DFT results

- rhombohedral As3Ga4 in R-3m, #166: PET-OMat-S (machine-learned potential) B_0 53 GPa
- hexagonal GeSi in P-6m2, #187, +1.6% uniaxial strain along [11-20]: Tersoff (force field) volume 21.5 A^3/atom
- HfSSe, sheet: hybrid DFT (HSE06) computed minimum direct band gap 2.465 eV
- SiGe2N4 in P21/m, +4.5% shear strain between [001] and [010]: DFT-PBEsol average electron effective mass 0.33 m_e
- trigonal BaGeMoO6 in P312, #149: PET-MAD-S 1.6 (machine-learned potential) Voigt–Reuss–Hill shear modulus 37.33 GPa, polycrystalline Young's modulus (Hill) 99.76 GPa, c11 216.7 GPa, c12 113.7 GPa, c13 56.64 GPa, c33 109.4 GPa
- w-BN in P63mc, +1% biaxial strain in the (11-20) plane: non-SCC DFTB (tight binding) computed VBM–CBM gap 8.53 eV; vs experiment: unstrained BN (hexagonal, P63/mmc): band gap 5.95 eV (single crystal, direct)
- orthorhombic Hf2NbO8Zr in Pmm2, #25, -0.8% biaxial strain in the (001) plane: DFT-PBEsol (remark: doubtful) density of states within about 0.4 eV of the Fermi energy 0.311 states/eV per atom
- orthorhombic CdF4Mg in Cmmm, #65: DFT-PBEsol unit-cell parameter a 6.963 Å, b-axis lattice constant 6.969 Å, c-axis length 3.241 Å, volumetric mass density 4.492 g cm⁻³, average distance from each atom to its closest neighbor 2.035 Å, distance from cadmium to the closest atom in its first coordination shell 2.219 Å
- cubic NbRu2Ti in Fm-3m, #225, at 10 GPa: DFT-PBEsol volume 14.3 A^3/atom
- Ag2PbO2 in C2/c: DFT (r2SCAN) (remark: doubtful) hole effective mass m_h* harmonically averaged over directions 1.030 m_e
- monoclinic Li2NiS4Ti in P2/m, #10, -2% uniaxial strain along [001]: DFT-PBEsol computed VBM–CBM gap 0.00 eV
- S4Se2W3, nanosheet, -1.2% biaxial strain in its plane: HSE06@PBE (remark: doubtful) E_vac − E_VBM 5.40 eV
- tetragonal AsMnNa in P4/nmm, #129, -1.2% biaxial strain in the (110) plane: DFT-PBE (remark: doubtful: the gap is so narrow that the bands may be inverted) hole effective mass m_h* harmonically averaged over directions 0.389 m_e
- monoclinic Si4TiZr in C2/m, #12: DFT-PBEsol formation energy per atom -0.69 eV atom⁻¹
- trigonal AlInN2 in P3m1, #156, +1.5% uniaxial strain along [0001]: GLLB-SC computed VBM–CBM gap 1.27 eV; vs experiment: Al0.5In0.5N (alloy, wurtzite, P63mc): optical gap 2.56 eV (film, sputtered on sapphire, degenerate n-type 10^20-10^21 cm-3, Burstein-Moss shifted)
- monoclinic CdO2Sn in Pm, #6: PBE+D3(BJ) (remark: doubtful) b-axis lattice constant 3.921 Å, c-axis length 9.405 Å
- Zn4TeSe3 in R3m: Stillinger-Weber (force field) Voigt–Reuss–Hill shear modulus 31.89 GPa, polycrystalline Young's modulus (Hill) 83.90 GPa, c11 140.7 GPa, c12 63.38 GPa, c13 45.59 GPa, c33 104.2 GPa
- trigonal O3ScY in P3m1, #156: DFT-PBE volumetric mass density 4.794 g cm⁻³, average distance from each atom to its closest neighbor 2.172 Å, unit-cell parameter a 3.543 Å, c-axis length 5.794 Å, ⟨d_NN⟩ (Y site, 7-fold coordination) 2.348 Å; vs experiment: O3ScY (perovskite, Pnma): density 4.931 g/cm³ (from unit-cell volume)
- monoclinic BaMgOSe in Pm, #6: DFT (r2SCAN) hole effective mass m_h* harmonically averaged over directions 0.831 m_e
- YIn2AlN4 in P2/m: DFT (LDA) (remark: without LO-TO splitting) ω_max(Γ) 649 cm⁻¹
- monoclinic Mo2S7SeW2 in Pm, #6, -3% uniaxial strain along [010], other dimensions held: GFN1-xTB (tight binding) computed VBM–CBM gap 1.50 eV
- orthorhombic As2MgSi in Pna2_1, #33: DFT-PBE min. optical phonon freq. at Γ (imag. as negative) 60.30 cm⁻¹
- orthorhombic HfO8Ti3 in Cmmm, #65, +1.5% biaxial strain in the (010) plane: GFN1-xTB (tight binding) (remark: doubtful) average electron effective mass 1.46 m_e
- tetragonal Pb3Se2Sn2Te3 in I4mm, #107, +3% uniaxial strain along [110]: DFT-PBE unit-cell parameter a 4.572 Å, c-axis length 32.02 Å, volumetric mass density 6.949 g cm⁻³, average distance from each atom to its closest neighbor 3.037 Å, distance from tin to the closest atom in its first coordination shell 3.042 Å, longest Sn–X distance (X = first-shell neighbor) 3.344 Å